r²SCAN gives N10O6Re4Si5Zn3 in R3m, No. 160 (no spin) a density of 8.00 g/cm³ and a cohesive energy of 5.51 eV/atom. r²SCAN gives the CaGa6La2 (10-11) surface in P6/mmm, No. 191 a surface energy of 1.1 J/m². HSE06 predicts that Ba3Cu2ScInO5Te2 in I4mm has a volume of 19 Å³ per atom. r²SCAN+rVV10 gives GaMg2N4Sb in Pc, No. 7 a shear modulus of 74 GPa and a Young's modulus of 191 GPa. HSE06 predicts that Rh4SbSc3Te3Ti in P-43m, No. 215 has a computed least direct gap of 1.49 eV and a computed band gap with spin-orbit coupling of 1.16 eV. r²SCAN gives Al2Si18Sr4Zn3 in P23, No. 195 (no spin) a volume of 21 Å³ per atom. HSE06 gives Br2Cs2HfI4 in P4_2/mnm, No. 136 a computed least direct gap of 3.34 eV and a computed band gap with spin-orbit coupling of 3.04 eV. r²SCAN predicts that a neutral oxygen monovacancy in tetragonal FeMoO6Sr2 in I4/m, No. 87 has a change of the net moment by a vacancy of -2 μB. DD-r²SCANH with spin-orbit coupling predicts that BaBiKO6W in P2_1/m, No. 11 has a computed band gap of 4.1 eV. r²SCAN predicts that the CoIr2Mo (010) surface in Cmcm, No. 63 (remark: on (010), next to Ir and Mo) has a barrier to splitting gaseous H2O in r2SCAN of 0.24 eV, a barrier to splitting adsorbed H2O in r2SCAN of 0.71 eV and a transition-state energy for splitting H2O in r2SCAN of 0.24 eV. r²SCAN gives Ba3Fe3N5 in P-1, No. 2 a largest atomic moment of 2.75 μB, a magnetisation of 0.00 T and a size of the spin polarisation at Fermi level of 0.00 %. r²SCAN gives B17Hf10Pt3 in Cmcm, No. 63 (element: Pt) a surface energy of the lowest termination of the easiest face of 1.72 J/m², a work function of the lowest termination of the easiest face of 4.91 eV and a share of Pt in the easiest face as seen from above of 73 %. HSE06 gives Ba4GeTe2 in I-42d, No. 122 a computed band gap of 1.0 eV. PBEsol predicts that AgAu3O8Sc4 in R-3m, No. 166 has a bulk modulus of 146 GPa. r²SCAN gives CePt4Ga in Cmmm a volume of 18 Å³ per atom. r²SCAN predicts that the CrO6Y2 (310) surface in C2/c, No. 15 (on: anion) has an adsorption energy of H on an anion of -1.59 eV. PBEsol predicts that CaGe3La in Cmcm, No. 63 has a formation energy of -0.7 eV per atom. HSE06 predicts that MnGa2AlO6 in P-1 has a computed band gap of 3.3 eV. r²SCAN gives the (111) surface of PtAg3 in Pm-3m a surface energy of 1.1 J/m². r²SCAN predicts that Ac4O12Ti3 in R-3, No. 148 has a formation energy of -3.7 eV per atom. r²SCAN+U predicts that Sr12Fe14O33 in I-4 has a density of 3.79 g/cm³ and an energy above competing phases of 55 meV/atom. r²SCAN, with faces that a learned potential relaxed and DFT didn't gives Cs3O11Ti5 in P2_1/m, No. 11 a formation energy of a 5 nm particle, from slabs that a learned potential relaxed and DFT didn't of -2.928 eV per atom. r²SCAN+rVV10 gives Ba6F26Mg7 in Immm, No. 71 a magnetic moment of 0.0 μB per atom. the study of adsorption in HSE06+D4 (starting from r²SCAN's structures) gives the BeCa2P4Zn3 (001) surface in C2/m, No. 12 an adsorption energy of CO by HSE06+D4 of -0.76 eV.